DFT results

Crystal, Symmetry, Theory, Result
Ba6N3I2Cl, "P-3m1, no. 164", r2SCAN+rVV10, number of electrons in occupied 3p states per Cl atom 5.7; centroid of the occupied Cl 3p PDOS (E_VBM = 0) -4.85 eV
NiCo5Te8, F-43m, r²SCAN, Ni 3d partial density of states at the Fermi level per eV per Ni atom 0.47; Co 3d partial density of states at the Fermi level per eV per Co atom 0.48; Te 5s partial density of states at the Fermi level per eV per Te atom 0.008; Te 5p partial density of states at the Fermi level per eV per Te atom 0.26
Pd5Pt4Zn, "Pmmm, no. 47", r²SCAN, formation energy -0.14 eV atom⁻¹
TlPuSe4, "P4/nbm, no. 125", r2SCAN+rVV10, formation energy -0.95 eV atom⁻¹
Cu6Sn5, C2/c, r²SCAN, ⟨V_Bader⟩(Cu) 14.0 Å^3; ⟨V_Bader⟩(Sn) 22.1 Å^3
C10H10N6, "P-1, no. 2", r2SCAN+rVV10, calculated min. direct gap 4.62 eV
fcc gold, -, r²SCAN, real part of the dielectric function at 633 nm -9.7; ε_2 at 633 nm 1.4
Ca4Cu3Ge, "Pmm2, no. 25", r²SCAN, intensity reflection coefficient at 450 nm 41 %; intensity reflection coefficient at 550 nm 52 %; intensity reflection coefficient at 633 nm 54 %; intensity reflection coefficient at 650 nm 54 %